DFT results

rhombohedral CsTl$_{2}$SbCl$_{6}$ (R3, rhombohedral)
functional: r2SCAN+rVV10
V$_{zz}$ at the Cs nucleus: 7.23 ×10²¹ V/m²
Cs quadrupolar asymmetry parameter η$_{Q}$: 0.00
magnitude of C$_{Q}$(Cs): 0.600 MHz
highest zero-field quadrupole resonance frequency of the Cs nuclei: 0.128 MHz
V$_{zz}$ at the Sb nucleus: -5.66 ×10²¹ V/m²
Sb quadrupolar asymmetry parameter η$_{Q}$: 0.00

orthorhombic K$_{2}$FeF$_{5}$ (Pnma, orthorhombic)
functional: r2SCAN+U
average Bader volume of K: 18.8 Å^3
average Bader volume of Fe: 7.2 Å^3
average Bader volume of F: 14.9 Å^3

antifluorite K$_{2}$ReCl$_{6}$
functional: r2SCAN+rVV10
V$_{zz}$ at the K nucleus: 0.005 ×10²¹ V/m²
K quadrupolar asymmetry parameter η$_{Q}$: 0.00
magnitude of C$_{Q}$(K): 0.0076 MHz
highest zero-field quadrupole resonance frequency of the K nuclei: 0.0038 MHz
V$_{zz}$ at the Re nucleus: 0.00 ×10²¹ V/m²
V$_{zz}$ at the Cl nucleus: 13.7 ×10²¹ V/m²

cubic K$_{2}$FeNpO$_{6}$ (Fm$\bar{3}$m, cubic)
functional: r2SCAN+U
heat of formation: -2.35 eV atom⁻¹

orthorhombic Sr$_{2}$HgAsP (Cmc2$_{1}$, orthorhombic)
functional: r2SCAN+rVV10
heat of formation: -1.05 eV atom⁻¹

BiPSe4 (C2/c)
functional: r2SCAN+rVV10 shifted to the HSE06 gap
n(589 nm) at 3° from c: 3.11
b-axis refractive index at 589 nm: 3.33
index of refraction at 589 nm approximately perpendicular to the bc-plane: 3.88

LiTiF5 (C2/c)
functional: r2SCAN shifted to the HSE06 gap
refractive index extrapolated to infinite wavelength: 1.53
high-frequency dielectric constant ε$_{∞}$: 2.33
RI at 589 nm: 1.54
long-wavelength birefringence: 0.092
Δn(589 nm): 0.099
constringence: 44

BaMg4AgZn2 (R-3m)
functional: DFT-r2SCAN
plasma frequency ω$_{p}$: 4.84 eV
rms band velocity at the Fermi level: 7.27 ×10⁵ m/s
figure of merit ρ$_{0λ}$: 17.0 ×10⁻¹⁶ Ω m²
minimum plasma frequency: 2.47 eV
maximum plasma frequency: 5.66 eV
best-axis ρλ: 12.9 ×10⁻¹⁶ Ω m²

rhombohedral Li$_{8}$Hg$_{3}$ (R$\bar{3}$m, rhombohedral)
functional: DFT-r2SCAN
ε$_{2}$^inter(3 eV): 0.74
ε$_{2}$^inter(5 eV): 2.5

tetragonal CaCr$_{2}$P$_{2}$ (I4/mmm, tetragonal)
functional: DFT-r2SCAN
magnetization M: 0.00 Bohr magnetons per atom

CuNiGe2O6 (C2/c)
functional: r2SCAN+U
energy above hull (E$_{hull}$): 48 meV/atom
volumetric mass density: 5.53 g/cm3

orthorhombic Cr$_{5}$Rh$_{6}$Sn (Immm, orthorhombic)
functional: DFT-r2SCAN
V$_{zz}$ at the Sn nucleus: 2.57 ×10²¹ V/m²
Sn quadrupolar asymmetry parameter η$_{Q}$: 0.60

hexagonal W$_{2}$MoTe$_{4}$Se$_{2}$ (P$\bar{6}$m2, hexagonal)
functional: r2SCAN+rVV10 shifted to the HSE06 gap
refractive index extrapolated to infinite wavelength: 3.74
high-frequency dielectric constant ε$_{∞}$: 14.0
RI at 589 nm: 4.33
long-wavelength birefringence: 0.832
Δn(589 nm): 0.956
direct-transition absorption onset at α = 1 × 10⁴ cm⁻¹: 1.37 eV

orthorhombic RuBr$_{3}$Cl (Cmcm, orthorhombic)
functional: DFT-HSE06
theoretical E$_{g}$: 1.65 eV

Ra4US6 (R-3c)
functional: r2SCAN+rVV10
average Bader volume of Ra: 32.0 Å^3
average Bader volume of U: 19.2 Å^3
average Bader volume of S: 33.7 Å^3

triclinic BaAg(SO$_{4}$)$_{2}$ (P$\bar{1}$, triclinic)
functional: DFT-r2SCAN
modulus of elasticity in shear: 23.5 GPa
modulus of elasticity in tension: 61.1 GPa
negative ratio of transverse to axial strain: 0.30
volumetric mass density: 4.44 g/cm3
inverse volume compressibility: 48.0 GPa
universal anisotropy index (5G_V/G$_{R}$ + K$_{V}$/K$_{R}$ − 6): 1.3

Cs2TbHoS4 (P-3m1)
functional: r2SCAN+rVV10
remark: 4f levels left out
energy above hull (E$_{hull}$): 0.0 meV/atom
volumetric mass density: 5.24 g/cm3

orthorhombic Ag$_{2}$SbTe$_{2}$Se (Cmc2$_{1}$, orthorhombic), 121Sb Mössbauer spectrum
functional: r2SCAN+rVV10
isomeric shift of Sb referred to InSb: -4.27 mm/s
signed quadrupole coupling constant (QCC) of Sb: 6.84 mm/s
V$_{zz}$ at the Sb nucleus: -15.6 ×10²¹ V/m²
Sb quadrupolar asymmetry parameter η$_{Q}$: 0.06

rhombohedral RbCeON (R3m, rhombohedral)
functional: DFT-r2SCAN
volume: 18.8 A^3/atom

orthorhombic RbMgAuSe$_{2}$ (Cmme, orthorhombic)
functional: r2SCAN+rVV10
K/μ: 2.68
v$_{l}$: 2.61 km/s
transverse wave speed c$_{T}$: 1.30 km/s
mean acoustic wave velocity: 1.46 km/s
Debye temperature T$_{D}$: 144 K
κ$_{L}$,min: 0.32 W/mK

rhombohedral Rb$_{6}$PbBr$_{8}$ (R$\bar{3}$, rhombohedral)
functional: r2SCAN+rVV10
theoretical E$_{g}$: 4.43 eV

RhIrGa4 (I41/amd)
functional: DFT-r2SCAN
number of electrons in occupied 4d states per Rh atom: 8.5
rhodium 4d band centre (filled states only, Fermi level at zero): -2.78 eV
number of electrons in occupied 5d states per Ir atom: 8.1
iridium 5d band centre (filled states only, Fermi level at zero): -2.99 eV
number of electrons in occupied 4s states per Ga atom: 1.1
gallium 4s band centre (filled states only, Fermi level at zero): -6.94 eV

monoclinic SnPTe$_{3}$ (Pc, monoclinic)
functional: r2SCAN+rVV10
volume: 31.4 A^3/atom

cubic Sc$_{2}$CuAu (Fm$\bar{3}$m, cubic)
functional: DFT-r2SCAN
Re ε$_{r}$ at 633 nm wavelength: -3.3
imaginary relative permittivity (2nk) at 633 nm: 5.5